ordered In0.625Ga0.375Se0.875S0.125 (P3m1, No. 156), +2.4% biaxial strain in the (0001) plane
functional: evGW@r2SCAN
calculated E_gap: 1.22 eV